Simulation summary

cobalt disilicide (CoSi$_{2}$), (110)-oriented film, thickness ≈ 10 Å, Mo substituted for the outermost Co | DFT-PBE | electronic DOS in a window of about ±0.2 eV centered on the Fermi energy 0.521 states/eV per atom
Co$_{2}$Sb in P4/nmm, no. 129 | DFT-PBEsol | electronic DOS in a window of about ±0.2 eV centered on the Fermi energy 1.447 states/eV per atom | degree of spin polarisation around E$_{F}$ -49.77 % | isotropic shear modulus μ (Hill approximation) 55.19 GPa | Young's modulus (Voigt–Reuss–Hill average) 146.0 GPa | elastic tensor component C$_{11}$ 186.4 GPa | elastic tensor component C$_{12}$ 84.20 GPa
blue gold (AuIn$_{2}$), (110)-oriented surface, 11.6 Å thick | DFT-r2SCAN (remark: doubtful) | electronic DOS in a window of about ±0.2 eV centered on the Fermi energy 0.388 states/eV per atom
indium metal (In) in I4/mmm, no. 139, (110)-oriented surface, 21.9 Å thick | DFT-PBE (remark: doubtful) | electronic DOS in a window of about ±0.2 eV centered on the Fermi energy 0.531 states/eV per atom
LuOs$_{2}$Si$_{2}$ (100) in I4/mmm, no. 139, 6.2 Å thick | r²SCAN+rVV10 | electronic DOS in a window of about ±0.2 eV centered on the Fermi energy 0.683 states/eV per atom
VMn (110) in Pm$\bar{3}$m, no. 221, 6.1 Å thick | DFT-PBE (remark: doubtful) | electronic DOS in a window of about ±0.2 eV centered on the Fermi energy 1.224 states/eV per atom
Ni2AuBi in Fm-3m, (110) surface, 4.4 Å film | DFT-PBE | electronic DOS in a window of about ±0.2 eV centered on the Fermi energy 1.333 states/eV per atom
CoFe, (110)-oriented film, with a thickness of about 10 Å | DFT-r2SCAN | electronic DOS in a window of about ±0.2 eV centered on the Fermi energy 0.406 states/eV per atom | largest single-site spin moment (m$_{max}$) 3.163 Bohr magnetons